Computed values

dangling bond of O3≡Ge• type near the Ge(110)/GeO2 interface, 2.0 Å into the amorphous GeO2 from interface 2, total charge 0, reaction: Ge• + H2 → Ge-H + H; RPBE (remark: one path at one site in one model; an end point may not be fully relaxed; not checked against measurements); forward energy barrier: 1.53 eV
an O vacancy near the interface of Al2O3 on In0.5Ga0.5As(110), 2.3 Å into the amorphous Al2O3 from interface 1, the upper (110) face of In0.5Ga0.5As against Al2O3, total charge +1, reaction: H in the O vacancy → the vacancy + H on a nearby anion; HISS (remark: one path at one site in one model; not checked against measurements); forward energy barrier: 2.32 eV; back-reaction barrier, Eb,rev: 1.18 eV; reaction energy: 1.14 eV
regular Si–O bond near the a-SiO2/β-Ga2O3(-201) interface, 1.7 Å into the amorphous SiO2 from interface 1, total charge 0, reaction: Si-O + a free H atom → Si• + H-O; r2SCAN meta-GGA (remark: one path at one site in one model; the bonds that change differ from those named; an end point may not be fully relaxed; a higher saddle may be missing; more than one step, with one saddle converged; the path dips below its start; the reactants have a lower arrangement; not checked against measurements); forward energy barrier: 0.67 eV
SiO2 layer on Si0.75Ge0.25(001) strained to match silicon in-plane, Si dangling bond (backed by two Si and one Ge, a centre of the Pb family) near the interface, 0.9 Å into the Si0.75Ge0.25 from interface 1, total charge 0, reaction: Si-H + H2S → Si-SH + H2; r2SCAN+rVV10 (remark: one path at one site in one model; the reactants have a lower arrangement; not checked against measurements); forward energy barrier: 1.15 eV
vacant oxygen site near the boundary between (11-20)-oriented ZnO and its amorphous Al2O3 overlayer, 2.3 Å into the ZnO from interface 1, total charge 0, reaction: the O vacancy + H2 → 2 H on its cations; r2SCAN+rVV10 (remark: one path at one site in one model; more than one step, with one saddle converged; not checked against measurements); forward energy barrier: 0.23 eV; back-reaction barrier, Eb,rev: 1.35 eV
V_O near the SiO2/Si(001) interface, 0.0 Å into the Si from interface 1, total charge 0, reaction: among the atoms of Si-Si + HCl, a step that breaks Si-Si and Cl-H and forms Si-H, Si-H and Si-Cl; HSE06 hybrid DFT (remark: one path at one site in one model; a more direct path may be much lower; not checked against measurements); forward energy barrier: 1.18 eV; back-reaction barrier, Eb,rev: 0.55 eV
vacant O site near the boundary between non-crystalline HfO2 and non-crystalline SiO2 (model 2), 5.3 Å into the amorphous SiO2 from interface 1, total charge 0, reaction: Si-Si + HF → Si-F + H-Si; HSE06 hybrid DFT (remark: one path at one site in one model; not checked against measurements); forward energy barrier: 1.29 eV; back-reaction barrier, Eb,rev: 3.27 eV; reaction energy: -1.98 eV
V_O near the HfSiO4/Si(001) interface, 0.9 Å into the amorphous HfSiO4 from interface 1, the upper (001) face of Si against HfSiO4, total charge 0, reaction: Si-Si + H2 → Si-H + H-Si; HSE06 hybrid DFT (remark: one path at one site in one model; not checked against measurements); forward energy barrier: 1.42 eV; back-reaction barrier, Eb,rev: 2.09 eV; reaction energy: -0.67 eV
N dangling bond (backed by three Ga) near the interface of Al2O3 on Al0.25Ga0.75N(0001), 1.0 Å into the Al0.25Ga0.75N from interface 2, the N face, (000-1), of Al0.25Ga0.75N against Al2O3, total charge 0, reaction: N-H → bare N + H on a nearby anion; HSE06 hybrid DFT (remark: one path at one site in one model; not checked against measurements); forward energy barrier: 1.76 eV; back-reaction barrier, Eb,rev: 0.11 eV; reaction energy: 1.65 eV
missing O atom near the interface of amorphous ZrO2 with amorphous Al2O3, 0.6 Å into the amorphous ZrO2 from interface 1, total charge 0, reaction: the O vacancy + H2 → 2 H on its cations; HISS (remark: one path at one site in one model; the H2 is bound to the site; an end point may not be fully relaxed; the start is hardly a minimum; the climb out of an intermediate well exceeds this barrier; more than one step, with one saddle converged; not checked against measurements); forward energy barrier: 0.02 eV
threefold-coordinated Si with two C and one N neighbours and an unpaired dangling bond, near the nitrided SiO2/4H-SiC(11-20) interface, 0.6 Å into the 4H-SiC from interface 1, total charge 0, reaction: Si-H + NH3 → Si-NH2 + H2; RPBE (remark: one path at one site in one model; the bonds that change differ from those named; not checked against measurements); forward energy barrier: 0.81 eV; back-reaction barrier, Eb,rev: 1.39 eV; reaction energy: -0.58 eV
an O vacancy near the interface of amorphous SiO2 on monolayer MoS2, 3.2 Å into the amorphous SiO2 from interface 1, total charge 0, reaction: Si-Si + H2O → Si-OH + H-Si; HISS (remark: one path at one site in one model; an end point may not be fully relaxed; may include a change elsewhere in the stack; the reactants have a lower arrangement; not checked against measurements); forward energy barrier: 1.21 eV; reaction energy: -1.43 eV
unsaturated bond on a Si atom bonded to three other Si atoms, close to the interface of HfO2 on Si(001), 0.7 Å into the Si from interface 2, the lower (001) face of Si against HfO2, total charge 0, reaction: Si-H + HF → Si-F + H2; r2SCAN meta-GGA (remark: one path at one site in one model; not checked against measurements); forward energy barrier: 1.55 eV; back-reaction barrier, Eb,rev: 2.31 eV; reaction energy: -0.77 eV
a Si dangling bond (backed by three N) near the interface of Si3N4 on the polar faces of Al0.25Ga0.75N, 1.0 Å into the amorphous Si3N4 from interface 2, the N face, (000-1), of Al0.25Ga0.75N against Si3N4, total charge 0, reaction: Si-H + H2O → Si-OH + H2; HISS (remark: one path at one site in one model; not checked against measurements); forward energy barrier: 1.96 eV; back-reaction barrier, Eb,rev: 1.63 eV; reaction energy: 0.33 eV
a regular Al-O bond near the interface of amorphous Al2O3 on monolayer WSe2, 1.8 Å into the amorphous Al2O3 from interface 1, total charge 0, reaction: among the atoms of Al-O + H2, a step that breaks Al-O and H-H and forms Al-H, Al-O and O-H; HSE06+D3(BJ) (remark: one path at one site in one model; a more direct path may be much lower; an end point may not be fully relaxed; not checked against measurements); forward energy barrier: 1.31 eV
Ge•(Si₂Ge) dangling bond near the relaxed Si0.5Ge0.5(001)/SiO2 boundary, 0.9 Å into the Si0.5Ge0.5 from interface 1, total charge 0, reaction: Ge-H + HF → Ge-F + H2; HISS (remark: one path at one site in one model; not checked against measurements); forward energy barrier: 2.07 eV; back-reaction barrier, Eb,rev: 1.08 eV; reaction energy: 0.98 eV